DFT results

Q: What does r2SCAN+rVV10 give for a short-circuited metal-ferroelectric-metal capacitor of P4mm KNbO₃(001) with SrO-terminated SrNbO₃(001) as the metal (17 cation planes thick, ending in NbO2, cubic perovskite SrNbO3 strained to fit the film, abrupt single-domain model, at the interface that the polarization points toward) (remark: not checked against measurements)?
A: The number of contacts per unit area between film Nb and electrode Sr atoms is 25.4 per nm², the shortest Nb(film)–Sr(electrode) distance is 3.45 angstrom, the average length of interfacial contacts between Nb atoms of the film and Sr atoms of the electrode is 3.45 angstrom, the number of contacts per unit area between film K and electrode Sr atoms is 6.3 per nm², the shortest K(film)–Sr(electrode) distance is 4.05 angstrom and the average length of interfacial contacts between K atoms of the film and Sr atoms of the electrode is 4.05 angstrom.

Task: estimate the r2SCAN+rVV10 result for a short-circuited metal-ferroelectric-metal capacitor of P4mm KNbO₃(001) with SrO-terminated SrVO₃(001) as the metal (17 cation planes thick, ending in NbO2, cubic perovskite SrVO3 strained to fit the film, abrupt single-domain model, at the interface that the polarization points toward) (remark: not checked against measurements).
Answer: number of contacts per unit area between film Nb and electrode Sr atoms 25.4 per nm², shortest Nb(film)–Sr(electrode) distance 3.50 angstrom, average length of interfacial contacts between Nb atoms of the film and Sr atoms of the electrode 3.50 angstrom, number of contacts per unit area between film K and electrode Sr atoms 6.3 per nm², shortest K(film)–Sr(electrode) distance 4.08 angstrom and average length of interfacial contacts between K atoms of the film and Sr atoms of the electrode 4.08 angstrom